Calculated properties

crystal	space group	system	method	remark	m_e* [m0]
Be8CoIrAl2	P-4m2	1:1 superlattice	DFT (PBEsol)	doubtful	0.22